DFT results

DFT (r2SCAN) gives an O vacancy with added N near the interface of amorphous Al2O3 on ZnO(11-20) (0.5 Å into the ZnO from interface 1) (remark: one site in one model; a metastable level in HSE06; the same calculation in HSE06 missed its lab check) a defect transition level (0/-1) above EV of ZnO of 0.27 eV.